DFT results

r2SCAN+rVV10 predicts that orthorhombic CdSnO2 (Pmn2_1, no. 31) has a unit-cell edge length a of 3.265 angstrom, a length of lattice vector b of 11.29 angstrom, a c of 3.352 angstrom, a mass density of 7.070 g/cm3, a mean distance to the closest neighbouring atom of 2.247 angstrom and a shortest Sn–neighbor distance in the first coordination shell of 2.160 angstrom.
rVV10 gives hexagonal RhCo6Pt (P-6m2, no. 187) a magnetization M of 1.40 μ_B/atom.